Simulation summary

Within PBE, a neutral F monovacancy (site 1 of 3) in a sheet of Ca1 Cl1 F1 (36-atom cell, from the pure elements) is found to have a formation energy E_f of 6.24 eV.
Within PBEsol, a (010)-oriented B2 Nb1 Ti1 surface (Amm2, No. 38) (4.9 Å film) is found to have a computed VBM–CBM gap of 0.00 eV.